orthorhombic La3GaO6 in Cmc2_1, no. 36 by DFT (r2SCAN) => optical dielectric constant 4.03, frequency of the softest optical mode at the Brillouin-zone center 65 cm⁻¹, highest zone-centre vibrational frequency including the LO shift 641 cm⁻¹
MgAl2O4 spinel in Fd-3m by hybrid DFT (HSE06) => optical dielectric constant 2.87, frequency of the softest optical mode at the Brillouin-zone center 267 cm⁻¹, highest zone-centre vibrational frequency including the LO shift 860 cm⁻¹ [measured: electronic permittivity 3 (square of refractive index)]
Sm2Ti2O7 in Fd-3m by DFT (r2SCAN) => optical dielectric constant 5.50, frequency of the softest optical mode at the Brillouin-zone center -34 cm⁻¹, highest zone-centre vibrational frequency including the LO shift 758 cm⁻¹
monoclinic Zn3W2O9 in P2_1/m, no. 11 by hybrid DFT (HSE06) => optical dielectric constant 3.04, frequency of the softest optical mode at the Brillouin-zone center 21 cm⁻¹, highest zone-centre vibrational frequency including the LO shift 1046 cm⁻¹
trigonal Tl4V2O7 in P-3m1, no. 164 by hybrid DFT (HSE06) => optical dielectric constant 4.53, frequency of the softest optical mode at the Brillouin-zone center 11 cm⁻¹, highest zone-centre vibrational frequency including the LO shift 924 cm⁻¹
hashemite (BaCrO4) by DFT (r2SCAN) => optical dielectric constant 3.44, frequency of the softest optical mode at the Brillouin-zone center -35 cm⁻¹, highest zone-centre vibrational frequency including the LO shift 1015 cm⁻¹
B-Nb2O5 in C2/c, no. 15 by hybrid DFT (HSE06) => optical dielectric constant 5.08, frequency of the softest optical mode at the Brillouin-zone center 101 cm⁻¹, highest zone-centre vibrational frequency including the LO shift 1006 cm⁻¹
PbNiIO6 in P312 by hybrid DFT (HSE06) => optical dielectric constant 4.80, frequency of the softest optical mode at the Brillouin-zone center 78 cm⁻¹, highest zone-centre vibrational frequency including the LO shift 738 cm⁻¹